Calculated properties

With HSE06 with spin–orbit coupling, we obtain for the GaAs/In0.625Al0.375As0.25P0.75 heterojunction, (001) orientation, at the in-plane lattice constant of GaAs a conduction band discontinuity ΔE_c (positive if higher in In0.625Al0.375As0.25P0.75) of 0.248 eV, a valence band discontinuity ΔE_v (positive if higher in GaAs) of 0.419 eV, a calculated energy gap of GaAs of 1.304 eV and a calculated energy gap of In0.625Al0.375As0.25P0.75 of 1.971 eV. Calculations on the SiGe (Ge fraction 0.4375)/Si0.34375Ge0.625Sn0.03125 heterojunction, (001) orientation, at the in-plane lattice constant of Si0.5Ge0.5 with HSE06 with spin–orbit coupling yield a conduction band discontinuity ΔE_c (positive if higher in Si0.34375Ge0.625Sn0.03125) of 0.140 eV, a valence band discontinuity ΔE_v (positive if higher in Si0.5625Ge0.4375) of -0.291 eV, a calculated energy gap of Si0.5625Ge0.4375 of 0.955 eV and a calculated energy gap of Si0.34375Ge0.625Sn0.03125 of 0.805 eV.